Simulation summary

At the r2SCAN with spin–orbit coupling level, electrons in CsSbF6 in R-3 shows a thermoelectric power at 600 K and a carrier density of 1e+18 cm⁻³ of -564 uV/K, a thermoelectric power at 600 K and a carrier density of 1e+19 cm⁻³ of -367 uV/K, a thermoelectric power at 600 K and a carrier density of 1e+20 cm⁻³ of -181 uV/K and a thermoelectric power at 600 K and a carrier density of 1e+21 cm⁻³ of -52 uV/K.

According to r²SCAN, HfAsS in Immm has a resistivity ρ at 300 K of 100 μΩ·cm.

According to r²SCAN, stannite CdCu2GeS4 (remark: signs depend on the cell's orientation) has a lattice-mediated part of the Pockels coefficient r41 of 1.15 pm/V and a lattice-mediated part of the Pockels coefficient r63 of 0.17 pm/V.

According to r2SCAN with spin–orbit coupling, bismuth indium sulfide (BiInS3) in P21/m (remark: The undoped crystal's own electrons and holes change the coefficient by 10 μV/K or more up to 10¹⁸ per cm³ at 900 K, and the second set's often at heavier doping and lower temperature too. Those values hang on the gap, and on giving electrons and holes the same relaxation time. r2SCAN usually makes a gap too narrow. HSE06 gives these bands a gap of 1.39 eV) has an undoped conductivity σ divided by scattering time τ at 600 K of 0.00023 ×10¹⁸ per Ω m s and an undoped conductivity σ divided by scattering time τ at 900 K of 0.013 ×10¹⁸ per Ω m s.

According to r2SCAN+U, CsFeS2O8 in P-3 has an average on-site harmonic force constant for cesium of 33 N/m, an average on-site harmonic force constant for iron of 247 N/m, an average on-site harmonic force constant for sulfur of 1206 N/m and an average on-site harmonic force constant for oxygen of 363 N/m.

At the r²SCAN level, CaGeIrO6 in P-31c (T/K = 600) shows a phonon frequency below which 50% of the heat is carried for a grain size of 100 nm of 84 cm^-1 and a phonon frequency below which 90% of the heat is carried for a grain size of 100 nm of 177 cm^-1.

According to r2SCAN with spin–orbit coupling, electrons as charge carriers in Tl6TeO12 in R-3 (remark: The undoped crystal's own electrons and holes change the coefficient by 10 μV/K or more up to 10¹⁸ per cm³ at 300 K, up to 10¹⁹ at 600 K and up to 10¹⁹ at 900 K, and the second set's often at heavier doping and lower temperature too. Those values hang on the gap, and on giving electrons and holes the same relaxation time. r2SCAN usually makes a gap too narrow. HSE06 gives these bands a gap of 0.81 eV) has a maximum S²σ/τ at room temperature for abs(S) ≥ 100 μV/K of 1.5 ×10¹⁰ W/(m K² s).

According to r²SCAN, Ga3BN4 in Cm (remark: has imaginary modes) has a maximum imaginary frequency in the phonon spectrum (given as negative) of -214 cm^-1, a maximum phonon wavenumber of 954 cm^-1 and an ωLO,max at Γ of 954 cm^-1.

At the r2SCAN with spin–orbit coupling level, electrons as charge carriers in strontium calcium platinum oxide (Sr3CaPtO6) in R-3c shows a peak relaxation-time-normalized power factor at room temperature of 20 ×10¹⁰ W/(m K² s), a peak relaxation-time-normalized power factor at 600 K of 24 ×10¹⁰ W/(m K² s) and a peak relaxation-time-normalized power factor at 900 K of 23 ×10¹⁰ W/(m K² s).

At the r²SCAN level, LiDyP4O12 in C2/c (at 600 K) shows an a-axis lattice thermal conductivity of a single 100 nm grain of 1.6 W m⁻¹ K⁻¹, a lattice thermal conductivity along the b axis within a single 100 nm grain of 1.7 W m⁻¹ K⁻¹ and a lattice contribution to the thermal conductivity along c within one grain of size 100 nm of 1.4 W m⁻¹ K⁻¹.

At the r²SCAN level, La2Te4O11 in C2/c (T/K = 600) shows a median vg (heat carriers, highest-κ direction) of 1.7 km s⁻¹ and a median phonon scattering time for heat-carrying modes in the direction of best heat conduction of 2.9 ps.

According to r²SCAN, lanthanum yttrium scandium oxide (La3YSc4O12) in Pm (T/K = 600) has a phonon frequency at which cumulative κ_lat reaches 50% of the total of 55 cm^-1 and a phonon frequency at which cumulative κ_lat reaches 90% of the total of 262 cm^-1.